formula; space group; functional; result
monoclinic CeSbBr6; C2/m; r2SCAN+rVV10; "effective density of states at the valence band edge at 300 K 3.1e+21 cm^-3; valence-band separation Ev1 − Ev2 within the VBM spin channel 1.18 eV; absolute VBM↑–VBM↓ separation 1.16 eV"
monoclinic CsCaTiBr6; C2; r2SCAN+U+rVV10; "effective density of states at the valence band edge at 300 K 1.9e+20 cm^-3; valence-band separation Ev1 − Ev2 within the VBM spin channel 1.13 eV; absolute VBM↑–VBM↓ separation 1.18 eV"
monoclinic CsMn4O8; C2/m; r2SCAN+U; "effective density of states at the valence band edge at 300 K 1.4e+20 cm^-3; valence-band separation Ev1 − Ev2 within the VBM spin channel 2.02 eV; absolute VBM↑–VBM↓ separation 1.71 eV"
orthorhombic MnPa6Cl15; Fmm2; r2SCAN+U+rVV10; "effective density of states at the valence band edge at 300 K 1.5e+20 cm^-3; valence-band separation Ev1 − Ev2 within the VBM spin channel 0.09 eV; absolute VBM↑–VBM↓ separation 0.27 eV"
RbLiPuS3; Cmcm; r2SCAN+rVV10; "effective density of states at the valence band edge at 300 K 1.6e+20 cm^-3; valence-band separation Ev1 − Ev2 within the VBM spin channel 0.00 eV; absolute VBM↑–VBM↓ separation 0.67 eV"
monoclinic Sr3NiInO6; P2_1/c; r2SCAN+U; "effective density of states at the valence band edge at 300 K 2.8e+20 cm^-3; valence-band separation Ev1 − Ev2 within the VBM spin channel 0.00 eV; absolute VBM↑–VBM↓ separation 0.69 eV"
cubic Fr2KRuF6; Fm-3m; r2SCAN; "effective density of states at the valence band edge at 300 K 3e+21 cm^-3; valence-band separation Ev1 − Ev2 within the VBM spin channel 0.00 eV; absolute VBM↑–VBM↓ separation 0.37 eV"
triclinic Fe9Ti3O16; P-1; r2SCAN+U; "effective density of states at the valence band edge at 300 K 6.3e+20 cm^-3; valence-band separation Ev1 − Ev2 within the VBM spin channel 0.01 eV; absolute VBM↑–VBM↓ separation 0.06 eV"
hexagonal TlNiF3; -; r2SCAN+U; "effective density of states at the valence band edge at 300 K 6.2e+20 cm^-3; valence-band separation Ev1 − Ev2 within the VBM spin channel 0.00 eV; absolute VBM↑–VBM↓ separation 0.03 eV"
rhombohedral Ni2Fe3V(PO4)6; R3; r2SCAN+U; "effective density of states at the valence band edge at 300 K 2.3e+20 cm^-3; valence-band separation Ev1 − Ev2 within the VBM spin channel 0.04 eV; absolute VBM↑–VBM↓ separation 0.00 eV"
rhombohedral Li2MoCl6; R-3; r2SCAN+U+rVV10; "effective density of states at the valence band edge at 300 K 2.7e+20 cm^-3; valence-band separation Ev1 − Ev2 within the VBM spin channel 0.25 eV; absolute VBM↑–VBM↓ separation 0.69 eV"
orthorhombic CaUS3; Pnma; r2SCAN; "effective density of states at the valence band edge at 300 K 2.1e+20 cm^-3; valence-band separation Ev1 − Ev2 within the VBM spin channel 0.01 eV; absolute VBM↑–VBM↓ separation 0.03 eV"
rhombohedral Fr2LiCr3F12; R-3m; r2SCAN+U; "effective density of states at the valence band edge at 300 K 2.3e+21 cm^-3; valence-band separation Ev1 − Ev2 within the VBM spin channel 0.00 eV; absolute VBM↑–VBM↓ separation 1.89 eV"
monoclinic erbium nickelate; -; r2SCAN+U; "effective density of states at the valence band edge at 300 K 2e+19 cm^-3; valence-band separation Ev1 − Ev2 within the VBM spin channel 0.00 eV; absolute VBM↑–VBM↓ separation 0.78 eV"
orthorhombic Na4LiFeF8; Cmmm; r2SCAN+U; "effective density of states at the valence band edge at 300 K 7.2e+20 cm^-3; valence-band separation Ev1 − Ev2 within the VBM spin channel 0.21 eV; absolute VBM↑–VBM↓ separation 0.70 eV"
monoclinic MoSi2O6; C2/c; r2SCAN+U; "effective density of states at the valence band edge at 300 K 2.1e+20 cm^-3; valence-band separation Ev1 − Ev2 within the VBM spin channel 0.10 eV; absolute VBM↑–VBM↓ separation 1.75 eV"
monoclinic Ba(VO)2(HSeO3)2(SeO3)2; P2_1/c; r2SCAN+U; "effective density of states at the valence band edge at 300 K 2.7e+20 cm^-3; valence-band separation Ev1 − Ev2 within the VBM spin channel 0.00 eV; absolute VBM↑–VBM↓ separation 1.47 eV"
perovskite neodymium manganite; -; r2SCAN+U; "effective density of states at the valence band edge at 300 K 1.1e+20 cm^-3; valence-band separation Ev1 − Ev2 within the VBM spin channel 0.59 eV; absolute VBM↑–VBM↓ separation 1.80 eV"
monoclinic AcMnTeO6; Cc; r2SCAN+U; "effective density of states at the valence band edge at 300 K 1.8e+20 cm^-3; valence-band separation Ev1 − Ev2 within the VBM spin channel 0.00 eV; absolute VBM↑–VBM↓ separation 1.74 eV"
NpBrCl2; Cc; r2SCAN+rVV10; "effective density of states at the valence band edge at 300 K 1.4e+20 cm^-3; valence-band separation Ev1 − Ev2 within the VBM spin channel 0.05 eV; absolute VBM↑–VBM↓ separation 2.49 eV"
monoclinic V4O3F5; Cm; r2SCAN+U; "effective density of states at the valence band edge at 300 K 2.2e+20 cm^-3; valence-band separation Ev1 − Ev2 within the VBM spin channel 0.17 eV"
AlCr5S8; F-43m; r2SCAN; "effective density of states at the valence band edge at 300 K 1.6e+21 cm^-3; valence-band separation Ev1 − Ev2 within the VBM spin channel 0.00 eV; absolute VBM↑–VBM↓ separation 1.48 eV"
rhombohedral TlBi2NiO6; R3; r2SCAN+U; "effective density of states at the valence band edge at 300 K 7.3e+20 cm^-3; valence-band separation Ev1 − Ev2 within the VBM spin channel 0.18 eV; absolute VBM↑–VBM↓ separation 0.14 eV"
K3Na3CrBr8; C2/m; r2SCAN+U+rVV10; "effective density of states at the valence band edge at 300 K 2e+20 cm^-3; valence-band separation Ev1 − Ev2 within the VBM spin channel 0.99 eV; absolute VBM↑–VBM↓ separation 1.77 eV"
monoclinic K2SrNpBr8; P2/m; r2SCAN+rVV10; "effective density of states at the valence band edge at 300 K 8.4e+20 cm^-3; valence-band separation Ev1 − Ev2 within the VBM spin channel 0.14 eV; absolute VBM↑–VBM↓ separation 0.01 eV"
monoclinic BaMnFeF7; C2/c; r2SCAN+U; "effective density of states at the valence band edge at 300 K 6.9e+20 cm^-3; valence-band separation Ev1 − Ev2 within the VBM spin channel 0.00 eV; absolute VBM↑–VBM↓ separation 2.12 eV"
Tl2CdUBr8; P2/m; r2SCAN+U; "effective density of states at the valence band edge at 300 K 1.1e+20 cm^-3; valence-band separation Ev1 − Ev2 within the VBM spin channel 0.03 eV; absolute VBM↑–VBM↓ separation 0.13 eV"
orthorhombic KBaMnO4; Pnma; r2SCAN+U; "effective density of states at the valence band edge at 300 K 1.1e+20 cm^-3; valence-band separation Ev1 − Ev2 within the VBM spin channel 0.00 eV; absolute VBM↑–VBM↓ separation 1.26 eV"
PaPuCl5; P21/m; r2SCAN+rVV10; "effective density of states at the valence band edge at 300 K 2.9e+20 cm^-3; valence-band separation Ev1 − Ev2 within the VBM spin channel 0.00 eV"
monoclinic K2Sr2PuO6; C2/m; r2SCAN; "effective density of states at the valence band edge at 300 K 8.6e+20 cm^-3; valence-band separation Ev1 − Ev2 within the VBM spin channel 0.83 eV; absolute VBM↑–VBM↓ separation 1.43 eV"
tetragonal Cs2EuI4; I4/mmm; r2SCAN+rVV10; "effective density of states at the valence band edge at 300 K 1.7e+21 cm^-3; valence-band separation Ev1 − Ev2 within the VBM spin channel 0.00 eV; absolute VBM↑–VBM↓ separation 2.76 eV"
monoclinic InPaBr6; C2/m; r2SCAN+rVV10; "effective density of states at the valence band edge at 300 K 6.9e+19 cm^-3; energy spacing of the two uppermost valence bands 0.73 eV"